Computed values

According to HSE06 ΔSCF on r2SCAN+rVV10 geometries, a surface Ga atom (bonded to 3 O, and to Cl of the adsorbate; 1.2 Å below the adsorbate-free surface's top heavy atom) beside reacted SiHCl3 (split into Cl2HSi (on O) and Cl (on Ga)) on non-crystalline InGaZnO4 carrying 6.9 OH per nm² of surface (coverage 0.86 × 10¹⁴ cm⁻²) (remark: its lab check passed, but had no case like this; one small patch, and a learned potential made the glass; the surface is metastable, as it has a lower form; its calibration, in a metal, may not carry over; other products may be lower) has a core-level Ga 2p3/2 binding energy (from the vacuum level of the adsorbate-free surface, calibrated to one measured line) of 1122.62 eV.